When an O atom (bonded to 2 In and 2 Zn; 3.48 Å from the defect) at an O vacancy (charge +2; the missing O was bonded to 2 In, 1 Ga and 1 Zn; nearest metals In at 2.3 Å, In at 2.3 Å, Zn at 2.5 Å, Ga at 2.9 Å and Ga at 3.2 Å) in InGaZnO4 with an amorphous structure is calculated with r2SCAN meta-GGA (remark: not checked against measurements; a learned potential made the glass; without the cell's charged background, about 0.2 eV higher per unit of positive charge; with the core hole its sign may differ), the O 1s BE shift (initial state only) vs. mean O BE of the defect-free film is -0.36 eV and the initial-state chemical shift of the O 1s XPS binding energy from the same atom's defect-free value is 0.07 eV.

When a C dangling bond back-bonded to three Si atoms near the Al2O3/4H-SiC(0001) interface (1.0 Å into the 4H-SiC from interface 2, the C face, (000-1), of 4H-SiC against Al2O3, total charge 0, reaction: among the atoms of C• + H2, a step that breaks C-H and Al-H and forms C-H, Al-H and Al-H) is calculated with r2SCAN+rVV10 + transition-state theory with a kT/h prefactor (remark: one path at one site in one model; a more direct path may be much lower; an end point may not be fully relaxed; more than one step, with one saddle converged; the same calculation in HSE06 missed its lab check), the zero-point-corrected log10 of the reverse reaction rate in s⁻¹ at 125 °C is 3.5 and the zero-point-corrected log10 of the reverse reaction rate in s⁻¹ at 400 °C is 7.6.

When an inhibitor layer of ethanethiol (bound by EtSH + OH* → C2H5S* + H2O) on OH-terminated amorphous HfO2 (6.7 OH nm⁻²) (1.19 nm² cell, 0.8 molecules per nm²) is calculated with r2SCAN+rVV10 (remark: one patch of a glass that a learned potential made), the mean d(S-Hf) of the bonds to the surface is 2.68 Å, the Bader charge of the largest adsorbed moiety of a molecule, averaged over the molecules is -0.61 e and the inhibitor-induced change in the dipole moment of the cell, relative to the uninhibited surface, positive if its positive end points away from the surface is -0.10 e Å.

When O interstitial in an amorphous In-Ga mixed oxide (In:Ga = 2:1 by moles of metal) (at a site where it rests at charge 0 as a peroxide ion, with O bonded to In at 2.26 Å, In at 2.35 Å, and O bonded to Ga at 1.93 Å, In at 2.21 Å, In at 2.40 Å) is calculated with r2SCAN meta-GGA (remark: a learned potential made the glass; not checked against measurements, and a related check on crystals missed; a single hole may be bound too weakly; one site in one model; includes a lasting rearrangement of the glass), the double acceptor level (-2/-1) below Ec is 1.01 eV and the double acceptor level (-2/-1) above Ev is 0.54 eV.

We ran HSE06 ΔSCF on r2SCAN+rVV10 geometries on a C atom (in C4H12NSi; bonded to 3 H and N; one of 2 alike) of the adsorbed product of the step O-H* + SiMe2(NMe2)2 → O-SiMe2(NMe2)* + HNMe2 on (101) face of alpha-cristobalite SiO2 carrying 4.9 hydroxyls per square nanometre as single silanols (coverage 0.61 per nm²) (remark: not checked against measurements; the product may have lower forms) and found that its change in C 1s binding energy from that of C bonded to one N and 3 H in bis(dimethylamino)dimethylsilane vapour is 0.27 eV.

We ran r2SCAN meta-GGA on an O atom (neighbours In at 2.04 Å (which has 4 O), In at 2.07 Å (5 O), In at 2.07 Å (5 O); 2.55 Å from the defect) at an O vacancy holding one H (charge +1; as H on metal; the missing O was bonded to 2 In and 1 Ga; nearest metals Ga at 1.8 Å, In at 2.6 Å, In at 2.6 Å, Ga at 2.9 Å and In at 3.6 Å) in amorphous indium gallium oxide with an atomic In:Ga ratio of 3:1 (remark: not checked against measurements; a learned potential made the glass; without the cell's charged background, about 0.2 eV higher per unit of positive charge; with the core hole its sign may differ) and found that its O 1s BE shift (initial state only) vs. mean O BE of the defect-free film is 0.09 eV and its initial-state chemical shift of the O 1s XPS binding energy from the same atom's defect-free value is -0.42 eV.

We ran ωB97M-V//ωB97X-D3(BJ) on the gas-phase dissociation Hf(CF3)(OMe)3⁺ (rearranged) → Hf(CF3)(OMe)2⁺ (rearranged) + OCH3 (remark: not checked against measurements) and found that its dissociation energy at 0 K is 1.47 eV.

When the aqueous conversion of [Bi(NH3)5(H2O)2]³⁺ (distorted pentagonal bipyramidal, singlet) to [Bi(NH3)5]³⁺ (square pyramidal, singlet) (balanced by liquid water) is calculated with PBE0-D3(BJ)/SMD//B3LYP-D4 with no outer waters (remark: not checked against measurements), the standard ΔG at 25 °C is -9.6 kJ/mol.

We ran LAK on r2SCAN geometries on a Zn atom (neighbours O at 1.93, 1.95 and 1.95 Å; H at 1.71 Å; nearest metal In at 2.92 Å; 1.71 Å from the defect) at an O vacancy holding one H (charge +1; as H on metal; the missing O was bonded to 1 In and 2 Zn; nearest metals In at 1.8 Å, Zn at 2.1 Å, Zn at 2.7 Å, In at 3.6 Å and In at 3.6 Å) in amorphous indium zinc oxide with an atomic In:Zn ratio of 5:1 (remark: such values missed their lab check; a learned potential made the glass) and found that its ⁶⁷Zn quadrupolar coupling constant C_Q is -19.4 MHz and its η (EFG) is 0.74.

We ran r2SCAN meta-GGA on an O atom (bonded to 1 Ga and 2 Zn at 1.84 to 1.92 Å) in amorphous In-Ga-Zn-O (In:Ga:Zn = 1:1:2) (defect-free, quenched sample 5) (remark: such values missed their lab check; a learned potential made the glass) and found that its electric quadrupole coupling constant C_Q of the O-17 nucleus is 5.43 MHz and its η (EFG) is 0.39.

When gaseous CdBr2 (name: cadmium dibromide) is calculated with ωB97M-V//ωB97X-D3(BJ), the Br(4p) character of the hole left by vertical ionisation is 98 % and the root-mean-square (RMS) radius of the orbital from which the electron is removed in vertical ionization is 1.9 Å.

When Al3Nb in No. 139 (D022 structure) is calculated with RPBE + defect scattering theory (remark: not checked against measurements; only the initial slope, as a whole at.% may add far less; may not be converged with the cell's size), the off-stoichiometry residual resistivity coefficient per at.% Nb excess, for Nb atoms occupying 2b Al sites at low defect concentration is 136 μΩ cm.

When cyclo-C(CC)CHCHC(CH)CHCH adsorbed on Ru(0001) is calculated with RPBE//rev-vdW-DF2 (remark: the same calculation in rev-vdW-DF2 missed its lab check), the reaction energy of formation from gaseous CH4 and gaseous H2 is 11.96 eV.

When a missing N atom complexed with a substitutional O impurity at the N site in beta-Si3N4 in No. 176 (charge -1, spin 1/2, on the N site with 3 Si at a mean 1.73 Å and the N site with 3 Si at a mean 1.74 Å, about Cs symmetry, nucleus: N with 3 Si at 1.68 to 1.73 Å, 3.23 Å from the atom with the most spin, mean of 2 alike) is calculated with HSE06 hybrid DFT, the isotropic hyperfine parameter A_iso of ¹⁴N is 1.78 MHz, the ¹⁴N anisotropic hyperfine constant b (A∥ = a + 2b) is 0.23 MHz, the quadrupolar coupling constant CQ for nitrogen-14 is -1.81 MHz, the quadrupole asymmetry parameter is 0.26, the Voronoi spin population of the atom is 0.004 electrons and the PAW-sphere s spin population of the atom is 0.001 electrons.

When the abstraction reaction TiF4 + SiH3 → TiF3 + SiH3F in the gas phase is calculated with transition-state theory with Eckart tunneling on CCSD(T)//ωB97X-D3(BJ) (remark: not checked against measurements; its basis overbinds saddles with such heavy atoms, so the barrier is probably too low), the log10(k∞/cm³ molecule⁻¹ s⁻¹) at 100 °C is -17.6, the log10(k∞/cm³ molecule⁻¹ s⁻¹) at 200 °C is -16.5, the log10(k∞/cm³ molecule⁻¹ s⁻¹) at 300 °C is -15.7 and the log10(k∞/cm³ molecule⁻¹ s⁻¹) at 400 °C is -15.1.

We ran ωB97M(2) with measured sublimation enthalpies on the reaction MoOCl4(g) + 2 SiH(CH3)3(g) → Mo(s) + 2 SiCl2(g) + CO(g) + 5/2 H2(g) + 5 CH3(g) (remark: the same calculation in ωB97M-V missed its lab check) and found that its reaction enthalpy ΔH at T = 298 K is 12.39 eV.

When the transition state for gas-phase addition of SiH4 to WO2Cl2 to form WO(SiH3)(OH)Cl2 (singlet path) is calculated with ωB97X-D3(BJ), the r(H–Si) for the bond being broken is 1.88 Å, the Mayer bond order of the breaking H–Si bond is 0.30, the incipient W–Si bond distance is 2.74 Å, the Mayer bond order of the incipient W···Si bond is 0.62, the incipient H–O bond distance is 1.27 Å and the Mayer bond order of the incipient H···O bond is 0.39.

When gaseous RuCl2Br (name: bromodichlororuthenium) is calculated with ωB97M-V//ωB97X-D3(BJ), the change in anion energy upon geometry optimization from the neutral structure is -0.73 eV.

We ran ωB97M-V//ωB97X-D3(BJ) on the gas-phase dissociation Si(OH)(OEt)3⁺ → Si(OH)(OEt)2⁺ + OEt (remark: not checked against measurements; a structure keeps a stray imaginary mode) and found that its dissociation energy at 0 K is 1.86 eV.

When Rh on Ga's site in wurtzite GaN in P63mc (charge +2, no free-carrier scattering, 1e20 defects/cm³) is calculated with PBEsol (partly with r2SCAN force constants) + T-matrix and Boltzmann transport (remark: the same calculation in r2SCAN missed its lab check on dopants that give free carriers; from a small supercell, whose images affect the defect strongly), the average mass-only phonon-defect scattering rate at 1 THz is 0.012 ns⁻¹, the average mass-only phonon-defect scattering rate at 1.5 THz is 0.064 ns⁻¹, the average mass-only phonon-defect scattering rate at 2 THz is 0.23 ns⁻¹, the average mass-only phonon-defect scattering rate at 3 THz is 2.0 ns⁻¹, the average mass-only phonon-defect scattering rate at 4 THz is 17 ns⁻¹ and the average mass-only phonon-defect scattering rate at 6 THz is 13 ns⁻¹.

When the product complex for the gas-phase ligand-exchange reaction AlH(CH3)2 + SiCl4 → AlH(CH3)Cl + SiCl3CH3 (singlet) is calculated with r2SCAN-D4//ωB97X-D3(BJ) (remark: not checked against measurements), the enthalpy relative to the separated reactants at 298 K is -131.8 kJ/mol.

We ran detailed balance with unit sticking on optB88-vdW//rev-vdW-DF2 on SiI3OCH(CH3)2 adsorbed on Si-terminated C49-TiSi2(021) (axes a < c < b) (remark: the same calculation in rev-vdW-DF2 missed its lab check on binding energies) and found that its desorption rate constant at 200 °C, log10(k/s⁻¹) is 8.8, its desorption rate constant at 300 °C, log10(k/s⁻¹) is 10.3 and its desorption rate constant at 400 °C, log10(k/s⁻¹) is 11.4.

We ran r2SCAN meta-GGA on polar orthorhombic (Pca21) Hf0.5Zr0.5O2 with Ge on 6.25% of the cation sites ((111) film at +2% biaxial strain, one quasi-random Hf15Zr15Ge2O64 cell, single domain, axis 1 the long one and 3 along the polarization as counted from fluorite) (remark: not checked against measurements) and found that its elastic stiffness constant C11 is 109 GPa, its elastic stiffness constant C22 is 325 GPa, its elastic stiffness constant C33 is 322 GPa, its elastic stiffness constant C23 is 86 GPa, its elastic stiffness constant C13 is -16 GPa and its elastic stiffness constant C12 is 25 GPa.

When SiClOC(CH3)(CHC(CH3)(O)) adsorbed on Ni/Si-terminated NiSi(111) is calculated with r2SCAN+rVV10//rev-vdW-DF2 (remark: the same calculation in rev-vdW-DF2 missed its lab check), the formation energy, gas references CH4, H2O, SiH4, HCl and H2 is 2.00 eV.